1. Au2 Bi1 In1 [P4/mmm]: vdW-DF-C09 DOS near EF (about ±0.2 eV) 0.435 states/eV per atom, ⟨vF⟩ 9.911 10⁵ m/s
2. C5 Fe1 O5 [C2/c], at 0.5 gigapascals: DD-PBE0 calculated min. direct gap 6.765 eV
3. Hf3NbCN3 [Amm2]: PBEsol+DMFT largest screened d-shell local moment in the paramagnetic phase 0.128 μ_B, maximum short-time (τ = 0) d-shell moment 1.631 μ_B, QP mass enhancement 1.071
4. Mo1 Te4 V1 [P-3m1], biaxially strained by +2% in the (0001) plane: DFT-LDA magnetic moment per atom 0.11 μB per atom
5. Mo2 Nb1 Se4 Te2 [P-6m2], +1.6% [11-20] uniaxial strain: r²SCAN+D3(BJ) a 3.373 Å, ρ 6.824 g/cc, ⟨dNN⟩ 2.615 Å, shortest bond length from Te to its first coordination sphere 2.775 Å, longest Te bond length in the first coordination shell 2.790 Å, average transverse strain -0.537 %
6. Ni1 Si1 V1 [P-62m]: r2SCAN meta-GGA (remark: not the ground state) DOS near EF (about ±0.2 eV) 0.469 states/eV per atom, spin polarization near the Fermi level 10.47 %, isotropic shear modulus μ (Hill approximation) 121.7 GPa, Hill-averaged Young's modulus 301.9 GPa, max. atomic spin moment ms 1.294 μ_B, energy per atom referenced to the Pnma structure -2.15 meV per atom
7. chalcopyrite cadmium germanium arsenide, at 1 gigapascals: PBEsol+D3 volume 24.0 Å³/atom
8. As2 B2 Ga1 Sb1 [Imm2]: GGA-PBEsol volume 17.5 Å³/atom